[rev-vdW-DF2] clean Mo(110), ordered monolayer of the carboxylic acid C3H6O2 (R-COOH → RCOO* + ½ H2, R = ethyl), 3.58 molecules per nm², 1 per cell (remark: this kind of calculation missed its lab check; a carboxylate has bent over, and binds through its carbon too): molecular layer thickness, taken as the vertical distance from the uncoated surface's top atom to the layer's top atom, H not counted = 3.6 Å
[rev-vdW-DF2] bare Cu(111), ordered monolayer of the phosphonic acid C10H6F17O3P (R-PO(OH)2 → RPO3* + H2, R = 1H,1H,2H,2H-perfluorodecyl), 3.04 molecules per nm², 1 per cell (remark: this kind of calculation missed its lab check): molecular layer thickness, taken as the vertical distance from the uncoated surface's top atom to the layer's top atom, H not counted = 13.8 Å
[rev-vdW-DF2] clean W(110), ordered monolayer of the phosphonic acid C4H11O3P (R-PO(OH)2 → RPO3H* + ½ H2, R = butyl), 4.72 molecules per nm², 1 per cell (remark: this kind of calculation missed its lab check): molecular layer thickness, taken as the vertical distance from the uncoated surface's top atom to the layer's top atom, H not counted = 7.4 Å
[rev-vdW-DF2] bare (100) surface of TiN, ordered monolayer of the phosphonic acid C8H19O3P (R-PO(OH)2 → RPO3* + H2, R = octyl), 3.74 molecules per nm², 1 per cell (remark: this kind of calculation missed its lab check): molecular layer thickness, taken as the vertical distance from the uncoated surface's top atom to the layer's top atom, H not counted = 9.9 Å